First-principles data

Q: What does ωB97M-V//r2SCAN+rVV10 give for the ligand transfer F* + BF2Cl → Cl* + BF3, which hands Cl to a top Hf atom (originally bonded to 6 F) on HfF₄(100) slab (cell area 1.52 nm²) (remark: r2SCAN+rVV10 missed its lab check on barriers)?
A: The activation energy from the adsorbed state is 0.15 eV, the transition state energy with respect to the separated reactants is -0.69 eV and the reverse barrier from the adsorbed products is 0.03 eV.

Task: estimate the RPBE//r2SCAN+rVV10 result for the reaction O-Sn(NMe2)3* + H2S → O-Sn(NMe2)2(SH)* + HNMe2 (co-reactant's ligand exchange; following O-H* + Sn(NMe2)4 → O-Sn(NMe2)3* + HNMe2; the grafted Sn is bonded to one O of the surface) on α-cristobalite SiO₂(101) with a single-silanol surface concentration of 4.9 × 10¹⁴ cm⁻² (simulation cell of area 1.63 nm²) (remark: r2SCAN+rVV10 missed its lab check on barriers).
Answer: ΔE‡, largest minimum-to-saddle rise 0.30 eV, TS energy relative to isolated reactants 0.21 eV, reverse energy barrier, maximum climb from a local minimum to a saddle point 0.20 eV and largest energy rise from any state to any later state along the reaction coordinate, including product desorption 0.35 eV